cubic perovskite BaCrO3 was studied in DFT (PBEsol) (remark: not the ground state), where its ΔEf equals -2.44 eV per atom.

Within PET-OMAD-S+D3(BJ) (machine-learned potential), SnBiSbSe4 (I-4m2) is found to have a ΔEf of -0.26 eV per atom.

PbGe3SSe3 (Pm) was studied in DFT-LDA (remark: doubtful: it includes the strain energy of another functional's geometry), where its ΔEf equals -0.29 eV per atom.

PbAlGeH (P3m1) was studied in DFT (PBEsol), where its ΔEf equals 0.14 eV per atom.